| compound | symmetry | functional | result |
|---|---|---|---|
| tetragonal La3Ru2Au | P4/mmm | r2SCAN | interband ε2 (3 eV) 15; interband ε2 (5 eV) 7.6 |
| tetragonal LaAuH | P4/nmm | r2SCAN | interband ε2 (0.5 eV) 4.0; interband ε2 (0.75 eV) 13; interband ε2 (1 eV) 11; interband ε2 (1.25 eV) 10; interband ε2 (1.5 eV) 13; interband ε2 (2 eV) 7.9 |